DFT results

formula & symmetry & theory & volume [Å³ per atom] \\
\hline
GaCo$_2$Ru & #225 & HISS & 13.0 \\